Simulation summary

AlCl₃ on the clean TiN(111) surface, Ti-terminated, intact molecule, surface coverage 1.08 nm^-2 / r2SCAN+rVV10 (remark: this method missed its lab check; the slab's magnetism is unchecked; the slab's magnetism is probably much exaggerated; counts from the monomer, though the vapour can be largely dimers; at best metastable, as a reacted form is lower in r2SCAN+rVV10) / adsorption energy E$_{ads}$ (negative = exothermic) -3.06 eV
bare Ru(0001), inhibitor layer of butylsilane (bound by SiH3(nBu) → SiC4H10* + H2), 1.57 nm² cell / rev-vdW-DF2//r2SCAN+rVV10 (remark: r2SCAN+rVV10 missed its lab check on layers' densities and losses; some protons have moved) / coverage-dependent reaction energy per added molecule (0 to 0.6 molecules per nm²) -2.51 eV / coverage-dependent reaction energy per added molecule (0.6 to 1.3 molecules per nm²) -2.52 eV / coverage-dependent reaction energy per added molecule (1.3 to 1.9 molecules per nm²) -2.58 eV / coverage-dependent reaction energy per added molecule (1.9 to 2.5 molecules per nm²) -2.54 eV / coverage-dependent reaction energy per added molecule (2.5 to 4.4 molecules per nm²) -2.14 eV / coverage-dependent reaction energy per added molecule (4.4 to 5.1 molecules per nm²) -2.11 eV
Ga,Sc-codoped polar orthorhombic (Pca2_1) Hf$_{0.5}$Zr$_{0.5}$O$_{2}$ with Ga on 6.25% and Sc on 6.25% of the cation sites and compensating vacancies on 3.12% of the O sites, cell relaxed to zero stress, single Hf$_{14}$Zr$_{14}$Ga$_{2}$Sc$_{2}$O$_{62}$ SQS, all units switched together through Pbcm, oxygen penetrating the cation planes / PBEsol (remark: the same calculation in r2SCAN+rVV10 missed its lab check; a more distorted form of the stress-free polar phase is lower; includes an atom's hop to another site; real films switch at far lower fields) / intrinsic E$_{c}$ from the steepest slope of the path (forward) 14.7 MV/cm / E$_{c}$,int from the path's maximum slope, backward direction 17.7 MV/cm
Os [No. 194], freestanding [2$\bar{1}$$\bar{1}$0]-oriented nanowire, 1.53 nm in diameter,, 36 atoms per unit cell / r²SCAN / N(E$_{F}$) 1.06 states/(eV atom)
a-SiCN:H with 39 at.% H (modeled as Si$_{36}$N$_{22}$C$_{28}$H$_{54}$), reaction Si-N + H2 → Si-H + H-N of one molecule with one Si-N bond, one representative scissile bond of 1.78 Å making angles of 120° and 125° at N, first shells: 3 N and 1 C around the attacked Si, 3 Si around the leaving N / rev-vdW-DF2 on r2SCAN+rVV10 geometries (remark: the same calculation in r2SCAN+rVV10 missed its lab check on reaction energies; the glass is a bond-switching model) / Δ$_{r}$E relative to the infinitely separated molecule and glass, negative if exoergic 1.14 eV
amorphous InGaZnO$_{4}$ (a-InGaZnO$_{4}$), O atom (bonded to 1 Ga and 2 Zn; to 2 In and 1 Zn without the defect; 1.78 Å from the defect) at interstitial H (charge -1; as a hydroxyl; nearest metals Zn at 2.2 Å, Ga at 2.4 Å, Ga at 2.6 Å, In at 2.7 Å and Ga at 3.1 Å) / HSE06 on r2SCAN geometries (remark: such values missed their lab check; a learned potential made the glass; the structure isn't a minimum in HSE06; metals trap two of the electrons, and in HSE06 such forms are almost never as stable as charge +1; includes a lasting rearrangement of the glass; the sign means little, as η is near 1) / ¹⁷O quadrupolar coupling constant C_Q -3.05 MHz
Ta((CH3)3CN)(N(CH3)2) adsorbed on Si-terminated TaSi2(10-12) / rev-vdW-DF2 / shortest interfacial Ta–Si bond, adsorbate Ta to surface Si 2.57 Å / shortest bond from adsorbate Ta to surface Ta 3.13 Å / shortest interfacial N–Si bond, adsorbate N to surface Si 1.78 Å / shortest interfacial N–Ta bond, adsorbate N to surface Ta 2.24 Å / C–C bond length in the adsorbate 1.53 Å / length of the longest Ta-N bond within the adsorbed species 2.20 Å
wurtzite AlN alloyed with Sc at 25% of the cation sites, (0001) thin film, in-plane biaxial strain -1%, one Al$_{36}$Sc$_{12}$N$_{48}$ quasirandom supercell, homogeneous ferroelectric switching along the path through the planar h-BN-like configuration / LDA / half of the polarisation reversal 2P_s along the c-axis 123.3 μC/cm²
pair of neutral C and O atoms in vacuum, spin-polarized (unrestricted), lowest state found / scalar-relativistic Hartree-Fock (remark: unlike r2SCAN's) / difference between the numbers of majority- and minority-spin electrons at 0.2 Å 2 / difference between the numbers of majority- and minority-spin electrons at 0.35 Å 2
SiCl$_{3}$OC(CH$_{3}$)(CHC(CH$_{3}$)(O))/CoSi(100) (Co/Si termination) / detailed balance with unit sticking on r2SCAN+rVV10//rev-vdW-DF2 (remark: the same calculation in rev-vdW-DF2 missed its lab check on binding energies; a lower, chelated state may have been missed; the slab's lower magnetic state isn't used) / log₁₀ of the desorption rate coefficient in s⁻¹ at 200 °C -5.9 / log₁₀ of the desorption rate coefficient in s⁻¹ at 300 °C -1.5 / log₁₀ of the desorption rate coefficient in s⁻¹ at 400 °C 1.6
isolated Cu adatom on the bare MgO(100) surface, no reaction with the surface / PBEsol (remark: the same calculation in r2SCAN+rVV10 missed its lab check) / adsorption energy relative to the isolated gas-phase atom (positive = exothermic) 1.23 eV
SiO2 on Si(001) under 1.5% biaxial tension, Si dangling bond (backed by three Si, a centre of the Pb family) near the interface, located in Si, interface 1 at a distance of 0.9 Å / HISS (remark: one site in one model; shallow levels aren't counted) / equilibrium charge state at E$_{F}$ = E$_{VBM}$ of Si 0.00 e / defect charge state with the Fermi level at the Si conduction band edge -1 e
amorphous HfO2 on amorphous In3GaZn2O8, O atom (bonded to 1 H at 0.97 Å and 2 Hf at 2.18 to 2.25 Å; bonded to the added H; 1.2 Å into the amorphous HfO2 from the interface) at an O vacancy with added H (charge +3; 0.3 Å into the amorphous HfO2 from the interface) in a stack / HSE06 (remark: one small model of the interface; includes a wider rearrangement of the stack; atoms move off their sites; the passivant doesn't stay bonded at the defect) / ground-state intrinsic atomic orbital charge q$_{IAO}$ of O -0.83 e
AlNi [No. 221], isolated 0.41 nm thick (111) slab, atomic layers: 5, termination: Al on both faces / PBEsol on rescaled r2SCAN geometries / N(E$_{F}$) 0.335 states/(eV atom)
gas-phase reaction GaCl2(NiPr2) → GaHCl2 + iPrN=CMe2 / PBE0-D3(BJ) (remark: not checked against measurements) / single-step barrier height in enthalpy at 298 K 141.2 kJ mol⁻¹ / activation entropy ΔS‡ at T = 298 K and p = 1 bar for a single step -6 J/(mol K)
α-cristobalite SiO2(101) with 4.9 OCH3 per nm², reaction BuSH → SBu* + H* (by S-H scission, opening one of the surface's Si-O bonds; BuSH = butanethiol), 1.63 nm² cell / r2SCAN+rVV10 / d$_{TS}$(H–O) of the bond formed in the reaction 0.99 Å / d$_{TS}$(S–Si) of the bond formed in the reaction 2.28 Å / d$_{TS}$(S–H) of the bond cleaved in the reaction 2.05 Å / d$_{TS}$(O–Si) of the bond cleaved in the reaction 2.15 Å / lower bound on ν$_{imag}$ of the transition state 44 cm^-1
amorphous In2O3, O atom (bonded to 3 In; to 4 In without the defect; 3.44 Å from the defect) at an O vacancy holding one H (charge +1; as H on metal; the missing O was bonded to 4 In; nearest metals In at 1.8 Å, In at 2.6 Å, In at 2.6 Å, In at 3.6 Å and In at 3.6 Å) / HSE06 on r2SCAN geometries (remark: such values missed their lab check; a learned potential made the glass; includes a lasting rearrangement of the glass) / ¹⁷O quadrupolar coupling constant C_Q 5.41 MHz
splitting of chemisorbed AlH$_{2}$(CH$_{3}$) into adsorbed AlH(CH$_{3}$) and a hydrogen adatom on Al-terminated Al$_{3}$Ta(110) / rev-vdW-DF2 (remark: this method puts whole depositions too far uphill) / reaction energy with each species adsorbed separately 0.70 eV
β-Ga$_{2}$O$_{3}$, Cr incorporated on the Ga sublattice, 4-fold O-coordinated Ga site, mean distance 1.84 Å, total magnetic moment 0 μB for q = +3 and 1 μB for q = +2 / r²SCAN (remark: a lower electronic state was found; one charge would lose its carrier to a band; the host also self-traps holes; such energies were too low in their lab check) / optical ionization energy (vertical) for hole detrapping from charge +3 0.97 eV
gaseous NbCl5(PH3), name: pentachloro(phosphine)niobium / r2SCAN-D4//ωB97X-D3(BJ) (remark: not checked against measurements; DFT may falsely share the charge between the ion's pieces) / adiabatic ionization energy (cation is a weakly bound complex of fragments) 9.02 eV
splitting of chemisorbed SiCl$_{3}$I into adsorbed SiCl$_{2}$I and a chlorine adatom on Si-terminated NbSi$_{2}$(10$\bar{1}$2) / harmonic transition-state theory on optB88-vdW//rev-vdW-DF2 (remark: the same calculation in rev-vdW-DF2 missed its lab check on barriers; further bonds break past the saddle) / 200 °C forward rate constant, log10(k/s⁻¹) 8.1 / 300 °C forward rate constant, log10(k/s⁻¹) 9.0 / 400 °C forward rate constant, log10(k/s⁻¹) 9.6 / log10 of the reverse rate constant in s⁻¹ at 300 °C, per site at unit coverages -2.5 / log10 of the reactive sticking coefficient at 300 °C -2.6
D023 Al$_{3}$Zr [No. 139] / rev-vdW-DF2 / Δ$_{f}$H at T = 298 K within the harmonic approximation -0.495 eV per atom
short-circuited metal-ferroelectric-metal capacitor of P4mm PbZr$_{0.5}$Ti$_{0.5}$O$_{3}$(001) with SrO-terminated SrIrO$_{3}$(001) as the metal, 17 cation planes thick, ending in (Zr,Ti)O2, ordered alloy, cubic perovskite SrIrO3 strained to fit the film, abrupt single-domain model / RPBE on r2SCAN+rVV10 geometries (remark: not checked against measurements; sensitive to spin; a band edge is near the Fermi level in r2SCAN+rVV10, so carriers may spill into the film) / out-of-plane E-field in the film (negative if depolarizing) -5.9 MV/cm
ZB GaAs, interstitial Si atom, q = +2 / r²SCAN / Si self-force constant (same in all directions) 6.3 eV/Å²